First-principles data

Within HSEsol, KAu3S2 [P-3m1] is found to have a computed Eg of 2.23 eV.

Within PBEsol, LiAgS [Cmme] is found to have a formation energy of -0.69 eV per atom.

La2Ni9Sb [Cmmm] was studied in r2SCAN (remark: the magnetic order is undecided), where its magnetic moment per atom equals 0.09 μB per atom.

GaN was studied in derived from r2SCAN and from AFQMC on cohesion (with the RPA's size correction), where its E_coh/V (AFQMC) equals 0.405 eV/Å³.

Mn3S16 [P1] was studied in PBE, where its maximum local magnetic moment equals 2.67 μ_B, its saturation magnetisation μ_0M_s equals 0.00 T and its FM stabilisation energy against the most favourable competing order equals -21 meV per magnetic atom.

Within r2SCAN+rVV10, BaCd2Sb2 [P-3m1] is found to have a computed Eg of 0.26 eV.

Within r2SCAN, Cs2Ce(PO4)2 [P-3] is found to have a magnetic moment per atom of 0.00 μB per atom.

Experiment gives HgTe (F-43m) a density of 8.079 g/cm³ (single crystal, 290 K) and a cohesive energy of 1.6 eV per atom (298 K). Within r2SCAN+rVV10, HgTe [P2/c] is found to have a mass per unit volume of 8.79 g/cm³ and an E_coh per atom of 1.75 eV per atom.